Computed values

We ran r2SCAN ΔSCF on r2SCAN+rVV10 geometries on a Cl atom (bonded to Si of the surface) of reacted AlCl3 (split into AlCl2 (on O) and Cl (on Si)) on dried amorphous SiO2, with strained, exposed Si and 1.4 free OH per nm² (coverage 0.69 per nm²) (remark: its lab check passed, but had no case like this; one small patch, and a learned potential made the glass; the surface is metastable, as it has a lower form; other products may be lower) and found that its core-level Cl 2p3/2 binding energy (from the vacuum level of the adsorbate-free surface, calibrated to one measured line) is 205.76 eV.